Computed values

Calculations on an O atom (bonded to 2 Si at 1.61 Å with an angle of 158°; 2.6 Å from the defect's centre; 2.7 Å into the amorphous SiO2 from the interface) at interstitial H (charge -1; 3.1 Å into the amorphous SiO2 from the interface) in a stack of interface model of monoclinic HfO$_{2}$(001) on a-SiO$_{2}$ with r²SCAN ΔSCF on HSE06 geometries (remark: atoms' shifts narrowly missed their lab check; one small model of the interface) yield an O 1s core-level shift relative to the same atom in the defect-free structure of -0.24 eV.

With r²SCAN on HSE06 geometries, we obtain for $\mathrm{Ge_{C}}$-$\mathrm{S_{C}}$ in cubic diamond (C) (charge -1, spin 1/2, about Cs symmetry, nucleus: C with 4 C at 1.51 to 1.55 Å, 5.3 Å from the atom with the most spin, mean of 2 alike) an integrated spin magnetization in the atom's Voronoi volume of 0.011 electrons.

Calculations on $\mathrm{Ca_{Ga}}$-$\mathrm{Li_{Ga}}$ in monoclinic Ga$_{2}$O$_{3}$ (charge -2, spin 1/2, on the Ga site with 4 O at a mean 1.84 Å and the Ga site with 6 O at a mean 2.00 Å, about C1 symmetry, nucleus: Ca with 6 O at 2.15 to 2.36 Å, part of the defect, 2.28 Å from the atom with the most spin) with r²SCAN on HSE06 geometries yield a ⁴³Ca nuclear quadrupole coupling constant of -3.56 MHz and an integrated spin magnetization in the atom's Voronoi volume of -0.002 electrons.

Calculations on a gain peak (mostly the scissor of CH2 bonded to C and Si) in the infrared difference spectrum (after less before, reacting groups only, field normal to the surface, 20 cm-1 line width) of the step O-H* + Si(nPr)Cl3 → O-Si(nPr)Cl2* + HCl on hydroxylated ($\bar{1}$11) face of monoclinic-phase HfO$_{2}$ with singly coordinated OH at 2.3 nm⁻² and bridging OH at 2.3 nm⁻² (simulation cell of 1.3 nm²) with r²SCAN+rVV10 (remark: not checked against measurements; the product may have lower forms) yield an infrared intensity per cell of a single line as high as the gain peak of 1.6 km/mol.